Calculations on the neutral Nb vacancy (V_Nb) in high-temperature tetragonal niobium oxyphosphate (calculated in a cell of 28 atoms) with GGA-PBE yield a largest shift of a host atom of 0.255 Å.
With GGA-PBE, we obtain for substitutional Ge on the P site (Ge_P) (site 2 of 2) in Lu₄P₂S₃ (space group P-6m2) (1/6 substitution) a lattice constant a of 8.151 Å, a lattice constant c of 3.700 Å, a mean distance from the doped site to its 6 nearest neighbours of 3.120 Å and a change in volume per atom of 1.299 %.
Calculations on the (001) surface of pyrite-type PtBi2 (space group Pa-3) (10.3 Å film) with GGA-PBE yield a surface energy of 0.45 J/m2.
With GGA-PBEsol, we obtain for the (010) surface of Nb2AsP (space group Imm2) (5.1 Å film) (remark: doubtful: it includes the strain energy of another functional's geometry) a surface energy of 2.76 J/m2.
Calculations on Al₂LiNaS₄ (space group P3m1) with GGA-PBEsol (remark: doubtful: it includes the strain energy of another functional's geometry) yield a formation energy of -1.04 eV/atom.
With MACE-MPA-0 (machine-learned potential), we obtain for the half-Heusler NiLuSb(110) surface (space group F-43m) (10.9 Å thick layer) a surface energy of 1.13 J/m2.
With revPBE, we obtain for the neutral In vacancy (V_In) (next to 6 As) in GaIn₅As₆ (space group Amm2) (calculated in a cell of 24 atoms) a density of states within about 0.4 eV of the Fermi level of 0.334 states/eV per atom.
With GGA-PBE, we obtain for the ordered PbSe₀.₅Te₀.₅(11-20) surface (space group R-3m) (6.6 Å thick layer) a work function of 4.35 eV.
Calculations on the ordered TiSi₀.₅Ge₀.₅(100) surface (space group Pmn2₁) (9.2 Å thick layer) with LDA (VWN) yield a calculated band gap of 0.00 eV.
With rev-vdW-DF2, we obtain for the neutral Ti vacancy (V_Ti) in Al₆TaTi (space group Cmmm) (calculated in a cell of 32 atoms) a density of states within about 0.4 eV of the Fermi level of 0.294 states/eV per atom.
With LDA, we obtain for MnIr (space group P4/mmm) a density of states within about 0.2 eV of the Fermi level of 1.104 states/eV per atom, a mean Fermi velocity of 4.553 10⁵ m/s, a spin polarisation near the Fermi level of 0.62 % and a largest spin moment on one atom of 0.802 μB.
Calculations on substitutional Ba on the Y site (Ba_Y) in lanthanum yttrium oxide (LaYO₃) (space group R32) (1/6 substitution) with HSE yield a calculated widest gap near the Fermi level of 5.179 eV, a calculated gap between filled and empty levels of 0.000 eV, a net spin moment of the cell of 1 μB and a largest spin moment on one atom of 0.165 μB.
With GGA-PBEsol, we obtain for the (010) surface of TaNbAsP (space group Imm2) (5.1 Å film) a mean distance to the nearest neighbour of 2.487 Å, a distance between the film's outermost nuclei of 3.566 Å and a shortest distance between two atoms of 2.435 Å.
Calculations on substitutional As on the O site (As_O) (site 1 of 3) in tantalum pentoxide (Ta₂O₅) (space group Pbam) (1/20 substitution) with HSE06@PBE yield a calculated widest gap near the Fermi level of 2.017 eV, a calculated gap between filled and empty levels of 2.017 eV, a net spin moment of the cell of 1 μB and a largest spin moment on one atom of 0.308 μB. In the lab, undoped Ta2O5 (phase not stated) shows a band gap of 4.2 eV (300 K).
Calculations on a 2D slab of WSSe (space group R3m) (2 ML) with GGA-PBE (remark: doubtful) yield an electron affinity of 4.73 eV.
Calculations on a (10-10)-oriented slab of CrTiSb₂ (roughly 14 Å in thickness, outermost Sb sites occupied by As) with LDA yield a density of states within about 0.2 eV of the Fermi level of 0.661 states/eV per atom, a spin polarisation near the Fermi level of 14.67 % and a largest spin moment on one atom of 2.678 μB.